Calculated properties

Formula, Case, Functional, Remark, Result
"[1-100](22-45) symmetric tilt GB (tilt axis, then GB plane) in hcp Zr", -, PBEsol + Landauer transport, the same calculation in r2SCAN missed its lab check; may depend on the cell's size, specific resistance 3.19 fΩ m²; mean probability of electron backscattering at the interface 64.3 %; Landauer conductance per unit area 0.2013 ×10¹⁵ S/m²
Σ5 (001) twist grain boundary in fcc Au, -, LAK + Landauer transport, the same calculation in r2SCAN missed its lab check, specific resistance 0.247 fΩ m²; mean probability of electron backscattering at the interface 17.7 %; Landauer conductance per unit area 0.7157 ×10¹⁵ S/m²
the hcp Ru(0001) / 3 atomic planes of N-terminated rock-salt TiN(111) / hcp Ru(0001) junction, "listed from the bottom up, matched at 9:7:9 surface cells, strained by up to 1.6%, each crystal's close-packed rows turned from the last one's by 19° then 19°", LAK + Landauer transport, the same calculation in r2SCAN missed its lab check on sharp joins of pure metals; an idealized interface, specific resistance 3.44 fΩ m²; mean probability of electron backscattering at the interface 85.5 %; Landauer conductance per unit area 0.2484 ×10¹⁵ S/m²
Σ3 [1-10] (552)/(112) asymmetric tilt boundary in fcc aluminum, -, PBEsol + Landauer transport, the same calculation in r2SCAN missed its lab check, "specific resistance 0.201 fΩ m²; average electron reflection coefficient, incident from the (552) grain 21.9 %; average electron reflection coefficient, incident from the (112) grain 23.8 %; Landauer conductance per unit area 1.138 ×10¹⁵ S/m²"
Σ11 (332)[1-10] symmetric tilt grain boundary in CsCl-type IrAl, -, r²SCAN + Landauer transport, this method missed its lab check on pure metals' clean boundaries; may not be converged, specific resistance 13.0 fΩ m²; mean probability of electron backscattering at the interface 80.1 %; Landauer conductance per unit area 0.06162 ×10¹⁵ S/m²
"fcc Rh(111) – a-Ti3SiN4 – fcc Rh(111) junction, a-Ti3SiN4 melt-quenched and about 10 Å thick", "mean of 3 small samples, listed from the bottom up, close-packed rows parallel, the two leads aligned", r²SCAN + Landauer transport, this method missed its lab check on sharp joins of pure metals; a learned potential made the glass, specific resistance 12.2 fΩ m²
Σ13 (510)[001] symmetric tilt grain boundary in bcc W, -, LAK + Landauer transport, the same calculation in r2SCAN missed its lab check, specific resistance 0.863 fΩ m²; mean probability of electron backscattering at the interface 40.1 %; Landauer conductance per unit area 0.4649 ×10¹⁵ S/m²
hcp Ru(0001) / NiAl(110) (CsCl type) junction, "listed from the bottom up, matched at 11:6 surface cells, strained by up to 1.7%, close-packed rows parallel", PBEsol + Landauer transport, the same calculation in r2SCAN missed its lab check on sharp joins of pure metals; an idealized interface, specific resistance 1.31 fΩ m²; ⟨R⟩ for electrons impinging from the bottom Ru lead 71.6 %; ⟨R⟩ from the top NiAl side 54.1 %; Landauer conductance per unit area 0.4780 ×10¹⁵ S/m²